Computed values

[TM] PtCo2Mn9 in P-3m1, #164 (remark: doubtful: it includes the strain energy of another functional's geometry): mixing enthalpy with respect to Pm-3m Mn3Co and Pm-3m Mn3Pt = 33.01 meV/atom